## Cd3MnTe4 in Pmm2, no. 25
DFT-HSE06 results
calculated electronic band gap: 1.91 eV

## Ba4O3 in R-3m
r2SCAN+rVV10 results
calculated electronic band gap: 0.00 eV

## Ho3CoO6 in R-3, no. 148
DFT-HSE06 results
remark: 4f levels left out
calculated electronic band gap: 4.48 eV

## MnZrO3 in R3c, no. 161
DFT-HSE06 results
calculated electronic band gap: 4.54 eV